Within hybrid DFT (HSE06), La2HfTaO7F (P-1) (remark: without LO-TO splitting) is found to have a highest phonon wavenumber at q = 0 (without LO–TO splitting) of 781 cm^-1.

Within DFT (r2SCAN), Ca4CdO5 (C2/m) is found to have a mass density of 4.31 g/cm³, an energy relative to competing phases of 0 meV atom⁻¹ and a cohesive energy E_c of 5.20 eV atom⁻¹.